Calculated properties

r2SCAN+rVV10 gives rs-Al0.67Sc0.33N with 2.08 cation% La (cell and ions relaxed to zero stress, single Al31Sc16LaN48 SQS cell) an effective coordination of Al atoms of 5.7, an average bond distance of Al to its bonded neighbors of 2.067 Å, an effective coordination of Sc atoms of 5.8, an average bond distance of Sc to its bonded neighbors of 2.172 Å, an effective coordination of La atoms of 5.8 and an average bond distance of La to its bonded neighbors of 2.324 Å.
r2SCAN+rVV10 predicts that the layered hexagonal polymorph of AlN (kept unbuckled) with lanthanum on 8.33% of all metal sites and every other basal plane left dopant-free (no external stress, supercell composition Al44La4N48) has an effective coordination of Al atoms of 4.4, an average bond distance of Al to its bonded neighbors of 1.958 Å, an effective coordination of La atoms of 4.8, an average bond distance of La to its bonded neighbors of 2.313 Å, an effective coordination of N atoms of 4.2 and an average bond distance of N to its bonded neighbors of 1.964 Å.
r2SCAN+rVV10 predicts that wurtzite AlN with Sc on 33.3% of the cation sites (stress-free, one quasi-random Al32Sc16N48 cell) has an effective coordination of Al atoms of 4.0, an average bond distance of Al to its bonded neighbors of 1.907 Å, an effective coordination of Sc atoms of 4.0, an average bond distance of Sc to its bonded neighbors of 2.074 Å, an effective coordination of N atoms of 3.8 and an average bond distance of N to its bonded neighbors of 1.945 Å.
r2SCAN+rVV10 gives a rutile cell of 16 TiO2 formula units with 2 Ti replaced with Al and 1 O atom removed (single quasirandom supercell with Cm symmetry at zero stress) (remark: not checked against measurements) an Al-site ECoN of 6, a largest aluminum shift from the ideal position of 0.09 Å and a largest oxygen shift from the ideal position of 0.19 Å.
r2SCAN+rVV10 gives planar-constrained hexagonal h-Al0.67Sc0.33N with 8.33% of the cations replaced by Ga (lattice-matched in plane to wurtzite (0001), biaxially strained by +2%, one SQS supercell (Al28Sc16Ga4N48)) an effective coordination of Al atoms of 4.0, an average bond distance of Al to its bonded neighbors of 1.912 Å, an effective coordination of Sc atoms of 4.6, an average bond distance of Sc to its bonded neighbors of 2.076 Å, an effective coordination of Ga atoms of 3.7 and an average bond distance of Ga to its bonded neighbors of 1.935 Å.
r2SCAN+rVV10 gives layered hexagonal Al0.75Sc0.25N (layers constrained to be planar) co-doped with 8.33% Hf on the cation sublattice and 8.33% C on the anion sublattice (cell and ions relaxed to zero stress, single Al32Sc12Hf4C4N44 SQS cell) an effective coordination of Al atoms of 4.4, an average bond distance of Al to its bonded neighbors of 1.980 Å, an effective coordination of Hf atoms of 4.8, an average bond distance of Hf to its bonded neighbors of 2.105 Å, an effective coordination of Sc atoms of 4.8 and an average bond distance of Sc to its bonded neighbors of 2.120 Å.
r2SCAN+rVV10 predicts that wurtzite AlN with Zn on 8.33% of the cation sites and Si on 8.33% of the cation sites ((0001) film at 0% biaxial strain, one quasi-random Al40Zn4Si4N48 cell) has an effective coordination of Al atoms of 3.9, an average bond distance of Al to its bonded neighbors of 1.884 Å, an effective coordination of Zn atoms of 4.0, an average bond distance of Zn to its bonded neighbors of 2.011 Å, an effective coordination of Si atoms of 3.9 and an average bond distance of Si to its bonded neighbors of 1.779 Å.
r2SCAN+rVV10 gives rock salt Al0.75Sc0.25N with Si on 6.25% of the cation sites and compensating vacancies on 2.08% of the cation sites (stress-free, one quasi-random Al32Sc12Si3N48 cell) an effective coordination of Al atoms of 5.8, an average bond distance of Al to its bonded neighbors of 2.049 Å, an effective coordination of Sc atoms of 5.9, an average bond distance of Sc to its bonded neighbors of 2.151 Å, an effective coordination of Si atoms of 5.5 and an average bond distance of Si to its bonded neighbors of 1.934 Å.
r2SCAN+rVV10 gives wurtzite AlN with 25% Sr and 25% Hf on the cation sublattice (cell and ions relaxed to zero stress, single Al24Sr12Hf12N48 SQS cell) an effective coordination of Al atoms of 3.8, an average bond distance of Al to its bonded neighbors of 1.915 Å, an effective coordination of Sr atoms of 4.3, an average bond distance of Sr to its bonded neighbors of 2.494 Å, an effective coordination of Hf atoms of 3.8 and an average bond distance of Hf to its bonded neighbors of 2.058 Å.
r2SCAN+rVV10 predicts that zb-Al0.75Sc0.25N with 6.25% of the cations replaced by Zn and 2.08% of the N sites left vacant for charge compensation (cell and ions relaxed to zero stress, single Al33Sc12Zn3N47 SQS cell) has an effective coordination of Al atoms of 4.0, an average bond distance of Al to its bonded neighbors of 1.906 Å, an effective coordination of Sc atoms of 3.8, an average bond distance of Sc to its bonded neighbors of 2.057 Å, an effective coordination of Zn atoms of 3.3 and an average bond distance of Zn to its bonded neighbors of 1.974 Å.
r2SCAN+rVV10 gives wurtzite Al0.67Sc0.33N doped with Ge (18.8% of cation sites), charge-compensated by cation vacancies (6.25% of cation sites) (cell and ions relaxed to zero stress, single Al20Sc16Ge9N48 SQS cell) an effective coordination of Al atoms of 3.9, an average bond distance of Al to its bonded neighbors of 1.902 Å, an effective coordination of Sc atoms of 4.1, an average bond distance of Sc to its bonded neighbors of 2.089 Å, an effective coordination of Ge atoms of 3.9 and an average bond distance of Ge to its bonded neighbors of 1.873 Å.
r2SCAN+rVV10 gives wurtzite AlN with 16.7% Zn and 16.7% Zr on the cation sublattice ((0001) film, εxx = εyy = +3%, single SQS cell (Al32Zn8Zr8N48)) an effective coordination of Al atoms of 3.9, an average bond distance of Al to its bonded neighbors of 1.922 Å, an effective coordination of Zn atoms of 3.9, an average bond distance of Zn to its bonded neighbors of 2.066 Å, an effective coordination of Zr atoms of 4.1 and an average bond distance of Zr to its bonded neighbors of 2.092 Å.
r2SCAN+rVV10 predicts that wz-AlN with a cation-site B concentration of 16.7% ((0001) film, εxx = εyy = +2%, single SQS cell (Al40B8N48)) has an effective coordination of Al atoms of 4.0, an average bond distance of Al to its bonded neighbors of 1.895 Å, an effective coordination of B atoms of 3.8, an average bond distance of B to its bonded neighbors of 1.660 Å, an effective coordination of N atoms of 3.6 and an average bond distance of N to its bonded neighbors of 1.831 Å.
r2SCAN+rVV10 gives rs-Al0.67Sc0.33N with 12.5% Ge and 4.17% charge-compensating vacancies on the cation sites (cell and ions relaxed to zero stress, single Al24Sc16Ge6N48 SQS cell) an effective coordination of Al atoms of 5.7, an average bond distance of Al to its bonded neighbors of 2.059 Å, an effective coordination of Sc atoms of 5.9, an average bond distance of Sc to its bonded neighbors of 2.170 Å, an effective coordination of Ge atoms of 5.6 and an average bond distance of Ge to its bonded neighbors of 2.038 Å.
r2SCAN+rVV10 gives planar-constrained hexagonal h-Al0.83Sc0.17N with 2.08% of the cations replaced by Y (cell and ions relaxed to zero stress, single Al39Sc8YN48 SQS cell) an effective coordination of Al atoms of 4.6, an average bond distance of Al to its bonded neighbors of 1.966 Å, an effective coordination of Y atoms of 4.9, an average bond distance of Y to its bonded neighbors of 2.179 Å, an effective coordination of Sc atoms of 4.9 and an average bond distance of Sc to its bonded neighbors of 2.092 Å.
r2SCAN+rVV10 gives O-deficient, Al-doped monoclinic Hf0.5Zr0.5O2 (P21/c), 6.25% of cation sites holding Al and 1.56% of O sites empty for charge neutrality (lattice-matched to the polar phase's (111) plane under +1% biaxial strain, own minimum-energy orientation, cation disorder from a single Hf15Zr15Al2O63 SQS) (remark: the monoclinic phase is strongly distorted) an effective coordination of Al atoms of 5.1, an average bond distance of Al to its bonded neighbors of 1.911 Å, an effective coordination of Hf atoms of 6.2, an average bond distance of Hf to its bonded neighbors of 2.114 Å, an effective coordination of Zr atoms of 6.0 and an average bond distance of Zr to its bonded neighbors of 2.121 Å.